CdIn4Sb4S (I-4) was studied in r²SCAN+rVV10 (remark: without spin-orbit coupling), where its calculated electronic band gap equals 0.16 eV.

Experimentally, In (I4/mmm) has a mean surface energy of 0.674 J/m² (high temperature, near melting point). a fcc indium(100) slab was studied in r²SCAN+rVV10, where its surface energy equals 0.54 J m⁻².

Within HSE06, Y2MnO4(AsO4) (I-4m2) is found to have a calculated minimum vertical gap between the valence and conduction bands of 3.33 eV.

Within HSE06 with spin-orbit coupling where it matters, over all directions, chalcopyrite cadmium silicon arsenide (I-42d) is found to have a CBM effective mass of 0.09 m₀.

Within strained cells' stresses (r²SCAN+rVV10), TlLaSe2 (R-3m) is found to have a longitudinal (P-wave) modulus fed into AMSET of 70 GPa.

Within r2SCAN, ordered Ba0.2Sr0.8O (R-3m) is found to have a bulk elastic modulus of 89 GPa.

Within r2SCAN, ScPd2Al3 (P6/mmm) is found to have a ρ of 5.65 g/cm^3, a ΔE vs. competing phases of 47 meV/atom, a crystal binding energy relative to isolated atoms of 4.64 eV/atom and a DOS(E_F) of 0.38 per eV per atom.

Within r2SCAN, ScCrMn (Amm2) is found to have a bulk elastic modulus of 62 GPa.